First-principles data

3C-silicon carbide, lithium substitutional on carbon (LiC), charge +1, 2 unpaired electrons, Li relaxed off the site, like an interstitial beside a vacancy, no free-carrier scattering / r2SCAN + T-matrix and Boltzmann transport (remark: this method missed its lab check on dopants that give free carriers; the defect's scattering is probably a little low; leaves out scattering by the defect's spin or reorientation; may not be converged in the phonon mesh; rough, as it's largely extrapolated to long waves; rough, as a distortion around the defect is nearly unstable) / κ_L at 300 K with 1 × 10²¹ defects/cm³ 25.5 W/mK
amorphous SiO2 (densified), reaction Si-O + H2 → Si-H + H-O of one molecule with one Si-O bond, at one 1.62 Å bond picked as typical, with the attacked Si bonded to 4 O, and the leaving O to 2 Si at an angle of 137° to the bond / r2SCAN+rVV10 (remark: barely checked against measurements; the glass is a bond-switching model; probably about 0.2 eV too low, to judge by coupled cluster on molecules) / energy of the transition state with respect to the separated reactants (free molecule and glass) 2.73 eV / energy barrier relative to the most stable pre-reaction complex at the bond 2.34 eV